Simulation summary

1. orthorhombic K3CrSe4 (Fmm2, orthorhombic): r²SCAN highest magnetic moment on any atom 1.43 Bohr magnetons, saturation magnetization 0.05 T, magnitude of the spin polarisation P at the Fermi energy 100 %, FM stabilisation energy against the most favourable competing order 8 meV per magnetic atom
2. monoclinic NaV2F6 (C2/m, monoclinic): r2SCAN+rVV10 (remark: the magnetic order is undecided) highest magnetic moment on any atom 1.88 Bohr magnetons, saturation magnetization 0.52 T, FM stabilisation energy against the most favourable competing order 0.0 meV per magnetic atom
3. Mn3Cl8 (R-3m): r2SCAN+rVV10 highest magnetic moment on any atom 3.94 Bohr magnetons, saturation magnetization 0.59 T, magnitude of the spin polarisation P at the Fermi energy 100 %, FM stabilisation energy against the most favourable competing order 13.3 meV per magnetic atom
4. BiMnS2Cl (Pnma): r²SCAN highest magnetic moment on any atom 4.35 Bohr magnetons, saturation magnetization 0.00 T, FM stabilisation energy against the most favourable competing order -10 meV per magnetic atom